| formula | space group | method | thin-film extinction coefficient (k) at λ = 365 nm | thin-film refractive index (n) at λ = 365 nm |
|---|---|---|---|---|
| Dy5Sb2 | Cmcm | r2SCAN, with independent particles | 2.02 | 2.59 |
| Bi4 Gd1 O8 | No. 8 | r2SCAN, with independent particles | 0.39 | 2.79 |
| Er1 Fe3 Mn3 Sn6 | No. 183 | r2SCAN, with independent particles | 2.73 | 2.68 |
| As4 Ba3 Cu4 | No. 12 | r2SCAN, with independent particles | 2.02 | 2.65 |
| Ni2NbGa | P63/mmc | r2SCAN, with independent particles | 3.30 | 2.88 |
| ordered In$_{0.25}$Al$_{0.75}$As | No. 215 | r2SCAN with the gap of HSE06, with independent particles | 0.86 | 4.07 |
| NbTe2 | P-6m2 | r2SCAN+rVV10, with independent particles | 1.89 | 3.96 |
| perovskite YTiO$_3$ | No. 62 | r2SCAN with the gap of HSE06, with independent particles | 1.20 | 0.89 |
| PtInGe | P4/nmm | r2SCAN, with independent particles | 2.44 | 2.05 |
| Er3 S1 Tl1 | No. 62 | r2SCAN, with independent particles | 1.61 | 2.17 |
| Al2 Mn1 Si1 | No. 194 | r2SCAN, with independent particles | 2.21 | 4.40 |
| Bi2 Hf6 Ru1 | No. 189 | r2SCAN, with independent particles | 2.38 | 2.86 |
| Ho3 S2 Si1 | No. 71 | r2SCAN, with independent particles | 1.57 | 2.48 |
| inverse trirutile Cr2WO6 | P42/mnm | r2SCAN+U with the gap of HSE06, with independent particles | 0.15 | 2.97 |
| Al1 Si1 Sr1 | No. 187 | r2SCAN, with independent particles | 2.15 | 3.26 |
| Ga2 Pt5 Zn1 | No. 65 | r2SCAN, with independent particles | 2.74 | 2.13 |